{"compound": "Y_Mo-V_Se defect pair in a free-standing 2H-MoSe2 monolayer", "method": "r2SCAN+rVV10 + spin-orbit coupling", "remark": "such values missed their lab check", "(2−/−) CTL above the VBM [eV]": 1.55, "(2−/−) CTL below the CBM [eV]": -0.09, "CTL (-1/-2) w.r.t. vacuum [eV]": -3.93}